Q: What does PBEsol give for polar orthorhombic (Pca21) Hf0.5Zr0.5O2 with N on 3.12% of the anion sites and compensating vacancies on 1.56% of the O sites ((111) film at +2% biaxial strain, one quasi-random Hf16Zr16O61N2 cell, uniform polarization reversal through the tetragonal structure) (remark: not checked against measurements)?
A: The switching barrier is 36.5 meV per formula unit, the energy of the reversed state relative to the start, with the dopants left in place is -4.3 meV per formula unit and the spontaneous polarization (half the charge switched along c) is 45.2 μC/cm².

Q: What does ωB97X-D3(BJ) give for the precursor complex in the gas-phase ligand metathesis of Al(CH3)2Cl with SnCl4 giving Al(CH3)Cl2 and Sn(CH3)Cl3 (singlet)?
A: The Sn-C distance (bond that the reaction forms) is 4.33 Å and the Sn-C Mayer bond order (bond that the reaction forms) is 0.00.

Task: estimate the r2SCAN result for Ag at the coincidence interface of Ir(111) with β-Si3N4(0001) (most stable site, one solute atom per 1.60 nm², matched at 25:3 surface cells, rotated by 30°, Si3N4 strained by 3.2% and 3.2%) (remark: an idealized interface, with no sites tried inside the Si3N4).
Answer: shortest Ag-Ir distance from the solute 2.66 Å, shortest Ag-N distance from the solute 2.86 Å, shortest Ag-Si distance from the solute 3.24 Å, Bader charge of the Ag solute 0.27 e and Voronoi volume of the Ag solute 16.9 Å³

Q: What does DD-PBE0 on HSE06 geometries give for La on Zr's site next to Sr on Hf's site in HfZrO4 (Pc) (polar orthorhombic phase, Hf and Zr in alternate (001) planes, charge 0, spin 1/2, about C1 symmetry, nucleus: O with 1 Zr at 2.03 Å, 1 Hf at 2.07 Å, 1 O at 2.26 Å and 1 La at 2.59 Å, 2.26 Å from the atom with the most spin) (remark: the defect's images may have set the spin's place)?
A: The isotropic ¹⁷O hyperfine coupling a is -44.6 MHz, the axial ¹⁷O hyperfine coupling b (A∥ = a + 2b) is -68.6 MHz, the quadrupole coupling eQVzz/h of ¹⁷O is -7.18 MHz and the net spin on the atom (in its Voronoi cell) is 0.429 electrons.

Task: estimate the RPBE//rev-vdW-DF2 result for the reaction AlH(CH3)2* → AlH(CH3)* + CH3* on Al/Ni-terminated NiAl(110) precovered with 3.2 PF3 per nm² (0.94 nm² cell).
Answer: activation barrier from the adsorbed reactant 0.48 eV, reverse activation barrier from the separately adsorbed products 0.65 eV, energy of the transition state relative to the gas-phase reactant 0.02 eV and energy of the transition state less that on the clean surface, both relative to the gas 0.55 eV

Q: What does r2SCAN give for an O vacancy near the interface of orthorhombic Hf0.5Zr0.5O2(100) on amorphous SiO2 (1.8 Å into the orthorhombic Hf0.5Zr0.5O2 from interface 1, total charge +2, reaction: H in the O vacancy + H on a nearby anion → the vacancy + H2) (remark: one path at one site in one model; may include a change elsewhere in the stack; not checked against measurements)?
A: The reverse barrier is 3.21 eV.

Q: What does harmonic transition-state theory on optB88-vdW//rev-vdW-DF2 give for the reaction Co(acac)3* → Co(acac)2* + acac* on Si-terminated CoSi2(111) precovered with 16.1 Si per nm² (1.49 nm² cell, acac: acetylacetonate) (remark: the same calculation in rev-vdW-DF2 missed its lab check on clean surfaces' barriers; the barrier may be far too high, as the path may not begin at the reactant's lowest pose; DFT didn't follow the whole path; may be too fast, as any rise to the separated fragments isn't counted)?
A: The log10 of the forward rate constant in s⁻¹ (200 °C) is -3.3, the log10 of the forward rate constant in s⁻¹ (300 °C) is 0.1, the log10 of the forward rate constant in s⁻¹ (400 °C) is 2.5 and the log10 of the reaction probability per collision from the gas (300 °C) is -5.0.

Q: What does HSE06 on r²SCAN geometries give for a Zn atom (with a share of the trapped electrons; neighbours O at 2.01, 2.01 and 2.23 Å; nearest metal Ga at 2.49 Å; 1.6 Å from the defect) at an O vacancy (charge 0; the missing O was bonded to 2 Ga and 1 Zn; nearest metals Zn at 1.6 Å, Ga at 1.7 Å, Ga at 2.4 Å, Ga at 3.1 Å and Ga at 3.2 Å) in a-GaZnO (Ga:Zn = 2:1) (remark: such values missed their lab check; a learned potential made the glass)?
A: The quadrupole coupling C_Q of ⁶⁷Zn is 25.5 MHz and the field-gradient asymmetry η is 0.27.

Task: estimate the rev-vdW-DF2//r²SCAN+rVV10 result for the reaction Cu(dmpe)* + Cl* → Cu vacancy + CuCl(dmpe)(g) (dmpe = 1,2-bis(dimethylphosphino)ethane) at a top Cu atom (originally bonded to 3 Cl) on (110)-oriented CuCl surface (1.60 nm² cell) (remark: not checked against measurements; the whole slab distorted, so it may not be the real surface).
Answer: desorption energy of the etch product 2.21 eV

Q: What does r²SCAN on HSE06 geometries give for the H_i defect in zinc blende InP (#216) (charge 0, spin 1/2, about C3v symmetry, nucleus: P with 1 H at 1.46 Å and 3 In at 2.57 Å, 3.02 Å from the atom with the most spin) (remark: this charge is never the stable one; the isotropic part lacks core polarization)?
A: The isotropic ³¹P hyperfine coupling a is 291 MHz and the axial ³¹P hyperfine coupling b (A∥ = a + 2b) is -16.1 MHz.

Q: What does ωB97M-V//r²SCAN+rVV10 give for the reaction Sn(THF)* + THF(g) → Sn(THF)2* at a top Sn atom (originally bonded to 6 F) on (001)-oriented SnF4 surface (1.65 nm² cell) (remark: not checked against measurements; a state may be metastable)?
A: The reaction energy of the ligand's uptake is -0.48 eV.

Q: What does r2SCAN give for InGaZnO4 (R3m) with V on 11.1% of the In sites (1.4×10²¹ cm⁻³) (crystal with Ga and Zn in separate layers, periodic array of neutral dopants, at the undoped r2SCAN lattice, site symmetry m) (remark: not checked against measurements; the cell's shape limits the site symmetry; another form is close in energy, and other methods may prefer it; the relaxation didn't fully converge)?
A: The mean nearest-neighbor distance of V is 2.078 Å, the shortest nearest-neighbor distance of V is 2.067 Å, the longest nearest-neighbor distance of V is 2.093 Å, the displacement of V from the lattice site is 0.02 Å and the mean nearest-neighbor distance of the replaced atom in the undoped host is 2.188 Å.

Q: What does LDA give for polar orthorhombic Hf0.5Zr0.5O2 (space group 29) with cation-site Sr at 3.12% and compensating O vacancies on 1.56% of the O sublattice ((111) film at -2% biaxial strain, one quasi-random Zr16Hf15SrO63 cell, uniform polarization reversal through the tetragonal structure) (remark: the same calculation in r2SCAN+rVV10 missed its lab check; the tetragonal structure is distorted; real films switch at far lower fields)?
A: The intrinsic coercive field from the path's steepest slope (forward) is 9.9 MV/cm and the intrinsic coercive field from the path's steepest slope (backward) is 8.7 MV/cm.

Q: What does LAK on r²SCAN geometries give for an In atom (bonded to 5 O; 3.79 Å from the defect) at interstitial H (charge -1; as H on metal; nearest metals Ga at 1.6 Å, In at 2.1 Å, Ga at 3.0 Å, Ga at 3.1 Å and Ga at 3.4 Å) in a-InGaO (In:Ga = 2:1) (remark: such values missed their lab check, which had only other elements; a learned potential made the glass; usually not the lowest form at this charge; the sign means little, as η is near 1)?
A: The quadrupole coupling C_Q of ¹¹⁵In is -323 MHz.

Q: What does PBEsol ΔSCF on r²SCAN+rVV10 geometries give for a surface Ru atom (bonded to 9 Ru, and to Cl of the adsorbate; level with the adsorbate-free surface's top heavy atom; one of 5 alike) beside the adsorbed product of the step SiCl4 → SiCl3* + Cl* on clean Ru(0001) surface (coverage 0.99 per nm²) (remark: its lab check passed, but had no case like this; the product may have lower forms)?
A: The core-level Ru 3d5/2 binding energy (from the Fermi level, calibrated to one measured line) is 279.77 eV and the core-level Ru 3d5/2 binding-energy shift (relative to the substrate's own line) is -0.22 eV.

Task: estimate the rev-vdW-DF2//r²SCAN+rVV10 result for the etch step *AsH + HF(g) → F (on 1 In) + *AsH-H (HF splitting its H-F bond; once the site has reacted with 1 HF) on bare InAs(110) (1.57 nm² cell) (remark: not checked against measurements; the product is barely a minimum).
Answer: reaction energy (from the separated reactants to the product) 0.06 eV

Q: What does r²SCAN+rVV10 give for an O atom (in C5HCuF6O2; bonded to C and Cu; one of 2 alike) of the adsorbed product of the step O-H* + Cu(hfac)2 → O-Cu(hfac)* + Hhfac on SiO2(101) (α-cristobalite, single SiOH: 4.9 nm⁻²) (coverage 0.61 per nm²) (remark: the product may have lower forms)?
A: The bond length O-C is 1.26 Å, the bond length O-Cu is 1.87 Å and the height above the adsorbate-free surface's top heavy atom is 2.4 Å.

Task: estimate the HSE06 result for the F_O–F_O pair in cubic Y2O3 (#206) (charge +1, spin 1/2, about C1 symmetry, nucleus: O with 4 Y at 2.21 to 2.30 Å, 4.66 Å from the atom with the most spin) (remark: this charge is never the stable one).
Answer: isotropic ¹⁷O hyperfine coupling a -14.6 MHz, axial ¹⁷O hyperfine coupling b (A∥ = a + 2b) -3.53 MHz, net spin on the atom (in its Voronoi cell) 0.069 electrons, net s spin on the atom (in its PAW sphere) 0.002 electrons and net p spin on the atom (in its PAW sphere) 0.014 electrons

Task: estimate the r²SCAN+rVV10 result for a surface Hf atom (bonded to 6 O, and to Cl of the adsorbate; 1.4 Å below the adsorbate-free surface's top heavy atom) beside intact adsorbed Cl2 on clean monoclinic HfO2(-111) surface (coverage 0.76 per nm²) (remark: at best metastable, as a reacted form is lower).
Answer: shortest bond length Hf-O 2.04 Å, longest bond length Hf-O 2.18 Å and bond length Hf-Cl (to the adsorbate) 2.65 Å

Task: estimate the optB88-vdW on rev-vdW-DF2 geometries result for an ordered monolayer of the phosphonic acid C8H19O3P (R-PO(OH)2 → RPO3H* + ½ H2, R = octyl) on pristine RuAl(110) (3.19 molecules per nm², 2 per cell) (remark: not checked against measurements; r2SCAN+rVV10's magnetism here may be an artefact; noisy by about 0.05 eV).
Answer: work function of the uncoated surface 4.92 eV

Task: estimate the r²SCAN ΔSCF on r²SCAN+rVV10 geometries result for a C atom (in CH2; bonded to 2 H, and to 3 Ta of the surface) of reacted SiMe3(NMe2) (split into C4H12NSi (on Ta), CH2 (on Ta) and H (on Ta)) on bare θ-TaN(0001), ending in Ta (coverage 1.12 per nm²) (remark: not checked against measurements; the surface is metastable, as it has a lower form; other products may be lower).
Answer: core-level C 1s binding-energy shift (relative to C bonded to 3 H and Si in gaseous SiMe3(NMe2), after adding the adsorbate-free surface's work function) -1.28 eV, initial-state part of the C 1s shift (relative to C bonded to 3 H and Si in gaseous SiMe3(NMe2), after adding the adsorbate-free surface's work function) 2.45 eV and final-state (screening) part of the C 1s shift (relative to C bonded to 3 H and Si in gaseous SiMe3(NMe2), after adding the adsorbate-free surface's work function) -3.73 eV

Task: estimate the rev-vdW-DF2 result for the band of the umbrella of CH3 bonded to C (2 modes per cell) at the reacting site before the step O-AlMe(OiPr)* + H2O → O-Al(OH)(OiPr)* + CH4 (earlier: AlMe2(OiPr) monomer binds at O-H and loses Me as CH4) on a-InGaZnO4 (6.9 OH/nm²) (1.2 nm² cell) (remark: such values missed their lab check in r2SCAN+rVV10; one small patch, and a learned potential made the glass).
Answer: harmonic wavenumber (intensity-weighted mean) 1354 cm-1

Q: What does HSE06 give for an O vacancy near the interface of amorphous La2O3 on amorphous HfO2 (3.5 Å into the amorphous La2O3 from interface 1, at a site bonded to 4 La) (remark: one site in one model; the defect moves or rebonds away from this site)?
A: The net spin moment (charge state +2) is 0.00 μB and the shortest distance across the vacancy, La-La (charge state +2) is 3.47 Å.

Q: What does HSE06 give for W on Si's site in 3C-SiC (F-43m) (3C polytype, charge +1, spin 1/2, about D2d symmetry, nucleus: Si with 4 C at 1.88 to 1.89 Å, 4.36 Å from the atom with the most spin, mean of 4 alike)?
A: The net spin on the atom (in its Voronoi cell) is 0.000 electrons.

Q: What does PBE0-D3(BJ)/SMD//B3LYP-D4 give for Si-Si scission by F⁻(aq) (Si model cluster: Si(OH)3-SiF3) (3 further explicit waters, etchant at 1 mol/L, associative path) (remark: this method missed its lab check; the change with temperature is unreliable)?
A: The log10 of the Eyring rate per bond in s⁻¹ (80 °C, 1 mol/L of etchant) is 6.9.

Q: What does ωB97M-V//ωB97X-D3(BJ) give for the gas-phase dissociative electron attachment e⁻ + YEt2(NH2) → YEt2 + NH2⁻ (remark: not checked against measurements)?
A: The thermochemical threshold energy at 0 K is 3.69 eV.

Q: What does DD-r²SCAN give for the As_Ge–Bi_Ge pair in diamond-cubic Ge (#227) (net spin 0 μB at charge +2 and 1 μB at charge +1) (remark: one charge is never the lowest (negative U); the pair isn't bound at some charges)?
A: The mass-weighted displacement ΔQ between the charge states (+2/+1) is 2.68 amu^½ Å and the largest displacement of an atom between the charge states (+2/+1) is 0.18 Å.

Q: What does HSE06 give for F on O's site next to Y on Zr's site in monoclinic ZrO2 (P21/c) (in its lowest form at each charge) (remark: not checked against measurements)?
A: The transition level above valence band (+1/0) is 0.30 eV, the pressure coefficient of the transition level's height above the valence band (+1/0) is -1 meV/GPa and the pressure coefficient of the transition level's depth below the conduction band (+1/0) is -2 meV/GPa.

Q: What does r2SCAN give for Cu_i at the As core of the perfect 60° dislocation in GaAs (#216) (Burgers vector 1/2⟨110⟩, line along ⟨110⟩, glide plane (111), core structure: glide set, with a 5/7 ring and a single period, one defect per 16.0 Å of line) (remark: this method missed its lab check in Si; includes the potential of a charged line, which depends on the cell)?
A: The binding energy to the dislocation (positive if they attract, Fermi level 0.16 eV above the valence band) is 1.33 eV and the binding energy to the dislocation (positive if they attract, Fermi level 0.72 eV above the valence band) is 1.33 eV.

Task: estimate the LC-ωPBE-D3(BJ)/SMD//B3LYP-D4 result for the aqueous reaction SiH3(CH3) + H2O2 → SiH2(OH)(CH3) + H2O (undissociated molecules at 1 mol/L in pure water, no explicit solvent) (remark: checked against only a few measurements).
Answer: Gibbs energy of reaction at 25 °C -423.5 kJ/mol

Q: What does r²SCAN ΔSCF on r²SCAN+rVV10 geometries give for a surface Si atom (bonded to 3 Si, and to Sb of the adsorbate; level with the adsorbate-free surface's top heavy atom) beside the adsorbed product of the step Si-H* + Sb(NMe2)3 → Si-Sb(NMe2)2* + HNMe2 on 2×1-reconstructed Si(100) slab with both atoms of every dimer singly H-terminated (coverage 0.85 per nm²) (remark: its lab check passed, but had no case like this; the product may have lower forms)?
A: The initial-state part of the Si 2p3/2 shift (relative to the substrate's own line) is 0.02 eV.

Q: What does LC-ωPBE-D3(BJ)/SMD//B3LYP-D4 give for OH⁻-induced Si–O bond scission in Si(CH3)(OH)2–OSiH3 (low-k OSG cluster model) in aqueous solution (no further explicit waters, etchant at 1 mol/L, associative path) (remark: this method missed its lab check; with so few waters the barrier may be far off)?
A: The Gibbs energy barrier at 25 °C (largest rise from the reactants or any minimum reached first) is 61.2 kJ/mol and the log10 of the Eyring rate per bond in s⁻¹ (25 °C, 1 mol/L of etchant) is 2.1.